Computed values

According to PBEsol, a neutral tin vacancy in La10Sb3Sn3 (P-62m, #189) (32 atoms per supercell) has a DOS near E_F (about ±0.4 eV) of 1.143 states/eV per atom.

At the EAM (force field) level, CoPt2Cu2 (R3m) shows a volume per atom of 13 Å3/atom.

At the PBEsol level, gallium-site mercury in CoGaY (P31m, #157) (1 in every 9 substituted) (remark: doubtful: the cells may differ in a second way, such as a distortion that only some of them made, so their differences needn't come from the stated change) shows a substitution energy of 0.7 eV.

At the PBEsol level, a thin (11-20)-oriented layer of Mn3N (about 8 Å thick, with iron in place of the outermost manganese) shows a DOS near E_F (about ±0.2 eV) of 0.978 states/eV per atom, a spin polarisation in the vicinity of the Fermi level of -11.59 % and a maximum local spin moment of 2.515 Bohr magnetons.

According to PET-MAD-S 1.6 (machine-learned potential), C2Hf4N3Nb (Cm, #8) has a formation energy per atom of -1.5 eV atom⁻¹.

At the HSE06 level, the neutral germanium self-interstitial in AlGe2O7Y (C2, #5) (33-atom host supercell, chemical potentials taken from the elemental phases) shows a formation energy of 4.5 eV.

At the MACE-MPA-0 (machine-learned potential) level, La6IrRhO14 (C2/m) shows a volume per atom of 15 Å3/atom.

According to PBEsol, lithium-site nickel (site 2 of 2) in hexagonal lithium peroxide (1 in every 16 substituted) has an a of 3.105 Å, a c of 7.924 Å, an average distance from the dopant site to its 6 nearest neighbors of 2.011 Å and a per-atom volume change ΔV/V_0 of 3.737 %.

At the rev-vdW-DF2 level, the (11-20) face of AlAuTi (P-6m2, #187) (film 8.7 angstroms in thickness) shows a DOS near E_F (about ±0.2 eV) of 1.160 states/eV per atom.

At the LDA level, niobium trisulfide-I (P-1, #2) (remark: doubtful: it includes the strain energy of another functional's geometry) shows a formation energy per atom of -1.0 eV atom⁻¹.

At the rVV10 level, zinc-site indium in BeI4Zn (I222, #23) (1 in every 8 substituted) shows a calculated energy gap between occupied and unoccupied states of 0.181 eV.

According to PBEsol, the (100) face of Si4W3 (I4/mmm, #139) (film 6.3 angstroms in thickness) has a DOS near E_F (about ±0.2 eV) of 0.688 states/eV per atom.

According to HSE06, the (11-20) face of GeLaSeY (R3m, #160) (film 6.3 angstroms in thickness) has a WF of 3.4 eV.

At the rVV10 level, a freestanding sheet of Mo2SSe3 (Pmc21, #26) (N = 2 layers) (remark: doubtful) shows an EA of 4.6 eV.

According to PBEsol, a neutral zirconium vacancy (site 1 of 2) in N4TiZr3 (I4/mmm, #139) (32-atom host supercell, chemical potentials taken from the elemental phases) has a formation energy of 3.8 eV.

At the HSE06 level, the (010) face of NbO4V (Cmm2, #35) (film 10.0 angstroms in thickness) shows a net magnetic moment μ of 0.3 μB/atom.

At the PBEsol level, germanium-site iridium in chalcopyrite zinc germanium phosphide (I-42d, #122) (1 in every 8 substituted) (remark: doubtful: the moment doesn't fit the electron count, so bands are partly filled on this k-mesh) shows a total spin moment per cell of 0.775 Bohr magnetons and a maximum local spin moment of 0.178 Bohr magnetons.

According to HSE06, the (110) face of RhRuTi2 (Fm-3m, #225) (film 6.5 angstroms in thickness) has a WF of 4.5 eV.

According to HSE06+D3, a freestanding sheet of HfS6Zr2 (P-31m, #162) (N = 2 layers) has a calculated E_g (direct) of 2.414 eV.

According to r2SCAN+rVV10, molybdenum-site indium in Mo3S4 (R-3, #148) (1 in every 12 substituted) (remark: doubtful: it includes the strain energy of another functional's geometry) has a substitution energy of 2.3 eV.

At the PBEsol level, La4Pd4Zn3Sn (Pm) shows a formation energy per atom of -0.7 eV atom⁻¹.

At the SevenNet-l3i5 (machine-learned potential) level, Ca3Mg3Ni4O12 (Cmmm, #65) (remark: doubtful: the cell and its end members may not have kept one structure) shows an enthalpy of mixing ΔH_mix from the I4/mmm end members Ca3Ni2O6 and Mg3Ni2O6 of 15.29 meV atom⁻¹.

According to PET-OMat-S (machine-learned potential), As2Au5Ba2Sb (P-4m2, #115) has a C44 of 13.74 GPa, a highest Gamma-point phonon wavenumber of the calculated cell of 151.9 1/cm, a Poisson's ratio ν_H in the Hill approximation of 0.410, a polycrystalline longitudinal elastic wave velocity v_l of 2.741 km/s, a transverse sound velocity v_t of the polycrystalline aggregate of 1.068 km/s and a Θ_D (elastic) of 121.6 K.

According to SevenNet-0 (machine-learned potential), Ba3O9ScTi2 (P-3m1, #164) has a C44 of 70.81 GPa, a Poisson's ratio ν_H in the Hill approximation of 0.267, a polycrystalline longitudinal elastic wave velocity v_l of 6.527 km/s, a transverse sound velocity v_t of the polycrystalline aggregate of 3.682 km/s and a Θ_D (elastic) of 509.5 K.